Simulation summary

r2SCAN+rVV10 predicts that Ca2PdGa [R3m, no. 160] has a nearest-neighbour bond length d(Pd–Ga) of 2.50 angstrom, a nearest-neighbour bond length d(Ca–Ga) of 3.10 angstrom and a nearest-neighbour bond length d(Ca–Pd) of 3.10 angstrom. r2SCAN predicts that a dilute Zr solute in Cu3Al [Pmmn] (remark: it replaces Al) has a ΔH_sol at saturation of 1.22 eV and a ΔV of 9.4 Å³ per solute atom. r2SCAN gives a (110)-oriented surface of AgCuInF6 [C2/c, no. 15] (outermost layer CuF2 (out of CuInF3), subsurface F, InF (out of CuInF3) and Ag2F4, from the bulk band edges) an ionization potential (IP) of 6.00 eV. HSE06 gives Zr migration by the interstitial mechanism in BAs (zinc-blende, charge 0) (remark: this method missed its lab check) a 3D migration barrier of 2.33 eV. r2SCAN+rVV10 with HSE06 band edges gives promethium on the magnesium site in Mg2TeSe [Cm, no. 8] (Wyck. 2a, frac. coords. 0.75 0 0.21) (remark: further charges may be stable; 4f levels left out) a (+1/0) donor level above the valence band of 2.36 eV and a (+1/0) donor level below the conduction band of 0.65 eV. r2SCAN gives a (103)-oriented surface of La2Y2Sn2O [I4/mmm, no. 139] (outermost layer YO, subsurface Sn) an E_vac − EF of 2.93 eV. r2SCAN with HSE06 band edges predicts that interstitial Cu in GaF3 [R-3c] (remark: further charges may be stable) has an emission FWHM at 300 K for electron capture in charge state +2 of 0.81 eV. r2SCAN+rVV10 with HSE06 band edges predicts that a sulfur-site vacancy in As2SeS2 [P2_1/c, no. 14] (Wyck. 4e, frac. coords [0.37, 0.63, 0.38]) (remark: further charges may be stable) has a ZPL of the conduction-band-to-defect transition (initial charge state +2) of 1.32 eV, a relaxation energy for electron capture in charge state +2 of 0.27 eV, an average phonon energy ⟨ħω⟩ for electron trapping at a defect of charge +2 of 24 meV, a HR factor S, lower limit (e⁻ capture, charge state +2) of 11.2, a classical energy barrier to non-radiative electron capture by the defect in charge state +2 of 1.01 eV and a peak photon energy emitted if electron capture by the +2 charge state is radiative of 1.05 eV.